First-principles data

CCSD(T)//ωB97X-D3(BJ) gives dissociative electron attachment to gas-phase Zn(O2CH)2 forming O2CH⁻ and Zn(O2CH) (remark: not checked against measurements) a thermochemical onset at 0 K of 1.24 eV.

ωB97M-V//ωB97X-D3(BJ) gives the gas-phase dissociative ionization e⁻ + CHF2 → CHF + F⁺ + 2 e⁻ (remark: not checked against measurements) a thermochemical onset at 0 K of 22.22 eV.

CCSD(T)//ωB97X-D3(BJ) predicts that the gas-phase dissociative ionization e⁻ + AlMe(AsH3) → Al(AsH3) + CH3⁺ + 2 e⁻ (remark: not checked against measurements) has a thermochemical onset at 0 K of 12.72 eV.

B2GP-PLYP-D3(BJ)//ωB97X-D3(BJ) predicts that the gas-phase dissociative electron attachment e⁻ + RhF(OH) → Rh(OH)⁻ + F (remark: not checked against measurements; a ground state's spin is unsure) has a thermochemical onset at 0 K of 3.39 eV.

B2GP-PLYP-D3(BJ)//ωB97X-D3(BJ) gives the electron-attachment-induced cleavage of vapor-phase RuOF2 into neutral RuF2 and the atomic oxygen anion (remark: not checked against measurements) a thermochemical onset at 0 K of 3.06 eV.

ωB97M-V//ωB97X-D3(BJ) gives the gas-phase dissociative electron attachment e⁻ + IrMeF → IrMe⁻ + F (remark: not checked against measurements; a ground state's spin is unsure) a thermochemical onset at 0 K of 3.10 eV.

r2SCAN-D4//ωB97X-D3(BJ) predicts that the reaction OCH3(g) + e⁻ → CH3⁻(g) + O(g) (parent molecule: methoxy radical) (remark: not checked against measurements) has a thermochemical onset at 0 K of 4.02 eV.

CCSD(T)//ωB97X-D3(BJ) gives the gas-phase ion-pair formation e⁻ + GaBr3(CO) → GaBr2(CO)⁺ + Br⁻ + e⁻ (remark: not checked against measurements) a thermochemical onset at 0 K of 7.62 eV.

CCSD(T)//ωB97X-D3(BJ) predicts that the electron-induced cleavage of a free RuF(CO)3 molecule into neutral RuF(CO)2, the CO⁺ fragment ion and 2 outgoing electrons (remark: not checked against measurements) has a thermochemical onset at 0 K of 15.03 eV.

B2GP-PLYP-D3(BJ)//ωB97X-D3(BJ) gives fragmentation of a free LuS molecule into Lu⁺ + S⁻ by inelastic electron scattering (remark: not checked against measurements) a thermochemical onset at 0 K of 8.39 eV.

CCSD(T)//ωB97X-D3(BJ) gives the gas-phase reaction e + GaFI → GaF + I⁺ + 2e (remark: not checked against measurements) a thermochemical onset at 0 K of 10.90 eV.

r2SCAN-D4//ωB97X-D3(BJ) gives the gas-phase dissociative ionization e⁻ + Nb(NtBu)(NEt2)3 → Nb(NEt2)3 + NtBu⁺ (rearranged) + 2 e⁻ (remark: not checked against measurements) a thermochemical onset at 0 K of 11.42 eV.

CCSD(T)//ωB97X-D3(BJ) predicts that the gas-phase dissociative electron attachment e⁻ + Fe(O2CH) → Fe⁻ + O2CH (remark: not checked against measurements; a ground state's spin is unsure) has a thermochemical onset at 0 K of 4.01 eV.

r2SCAN-D4//ωB97X-D3(BJ) gives the gas-phase ion-pair formation e⁻ + V(O)H3 → V(O)H2⁺ (rearranged) + H⁻ + e⁻ (remark: not checked against measurements) a thermochemical onset at 0 K of 9.26 eV.

B2GP-PLYP-D3(BJ)//ωB97X-D3(BJ) gives the gas-phase dissociative ionization e⁻ + ZnEtBr → ZnEt⁺ + Br + 2 e⁻ (remark: not checked against measurements) a thermochemical onset at 0 K of 10.97 eV.

B2GP-PLYP-D3(BJ)//ωB97X-D3(BJ) predicts that the gas-phase dissociative ionization e⁻ + CH3CCl3 → CCl3CH2⁺ (rearranged) + H + 2 e⁻ (parent molecule: 1,1,1-trichloroethane) (remark: this method's mean absolute error is over its lab check's limit) has a thermochemical onset at 0 K of 11.88 eV.

r2SCAN-D4//ωB97X-D3(BJ) predicts that the gas-phase ion-pair formation e⁻ + TiCp(NH2) → TiCp⁺ + NH2⁻ + e⁻ (remark: not checked against measurements) has a thermochemical onset at 0 K of 9.16 eV.

B2GP-PLYP-D3(BJ)//ωB97X-D3(BJ) gives the gas-phase dissociative ionization e⁻ + GeH2(OMe) → GeH(OMe)⁺ + H + 2 e⁻ (remark: not checked against measurements) a thermochemical onset at 0 K of 10.39 eV.

r2SCAN-D4//ωB97X-D3(BJ) gives the gas-phase dissociative ionization e⁻ + SiMe2Et → SiMe2 + C2H5⁺ + 2 e⁻ (remark: not checked against measurements) a thermochemical onset at 0 K of 10.88 eV.

B2GP-PLYP-D3(BJ)//ωB97X-D3(BJ) predicts that the gas-phase dissociative ionization e⁻ + aniline → C6H6N⁺ (SMILES [NH]c1ccccc1) + H + 2 e⁻ (remark: this method's mean absolute error is over its lab check's limit) has a thermochemical onset at 0 K of 11.77 eV.

ωB97M-V//ωB97X-D3(BJ) gives neutral loss of NH2 on electron ionization of gaseous BF(NH2) (products: BF⁺ + NH2 + 2 e⁻) (remark: not checked against measurements) a thermochemical onset at 0 K of 14.35 eV.

PBE0-D3(BJ)//ωB97X-D3(BJ) predicts that the gas-phase DI channel e⁻ + SF4Br → 2e⁻ + SF4⁺ + Br (remark: not checked against measurements; a species has a lower, rearranged form; the neutral has a lower form) has a thermochemical onset at 0 K of 11.03 eV.

ωB97M-V//ωB97X-D3(BJ) gives the gas-phase dissociative ionization e⁻ + SiF3Br → SiF2Br + F⁺ + 2 e⁻ (remark: not checked against measurements) a thermochemical onset at 0 K of 24.26 eV.

r2SCAN-D4//ωB97X-D3(BJ) gives the gas-phase ion-pair formation e⁻ + InMe(iBu) → InMe⁻ + iBu⁺ (rearranged) + e⁻ (remark: not checked against measurements) a thermochemical onset at 0 K of 7.09 eV.

CCSD(T)//ωB97X-D3(BJ) gives the gas-phase DI channel e⁻ + MoCl4I → 2e⁻ + MoCl3I⁺ + Cl (remark: not checked against measurements; some of this molecule's thresholds have a large triples correction) a thermochemical onset at 0 K of 10.35 eV.

CCSD(T)//ωB97X-D3(BJ) gives the gas-phase dissociative ionization e⁻ + As2 → As⁺ + As + 2 e⁻ (parent molecule: diarsenic) (remark: an atom's spin-orbit lowering may be too small) a thermochemical onset at 0 K of 13.46 eV.

CCSD(T)//ωB97X-D3(BJ) gives the gas-phase dissociative electron attachment e⁻ + La(SiH3)Cl2 → La(SiH3)Cl⁻ + Cl (remark: not checked against measurements; spin-contaminated) a thermochemical onset at 0 K of 3.83 eV.

ωB97M-V//ωB97X-D3(BJ) gives the gas-phase dissociative ionization e⁻ + SeOF → SeF + O⁺ + 2 e⁻ (remark: not checked against measurements) a thermochemical onset at 0 K of 18.04 eV.

r2SCAN-D4//ωB97X-D3(BJ) gives the gas-phase dissociative ionization e⁻ + SnHEt2 → SnEt2⁺ + H + 2 e⁻ (remark: not checked against measurements) a thermochemical onset at 0 K of 9.31 eV.

r2SCAN-D4//ωB97X-D3(BJ) predicts that the gas-phase dissociative electron attachment e⁻ + FeCp(SiH3)(CO)2 → Fe(SiH3)(CO)2⁻ + Cp (remark: not checked against measurements; the double hybrid and the other functionals disagree) has a thermochemical onset at 0 K of 2.28 eV.

PBE0-D3(BJ)//ωB97X-D3(BJ) predicts that the gas-phase DI channel e⁻ + CoBr2 → 2e⁻ + CoBr⁺ + Br (remark: not checked against measurements) has a thermochemical onset at 0 K of 12.10 eV.

r2SCAN-D4//ωB97X-D3(BJ) gives the gas-phase DI channel e⁻ + CrOCl → 2e⁻ + CrO⁺ + Cl (remark: not checked against measurements) a thermochemical onset at 0 K of 12.82 eV.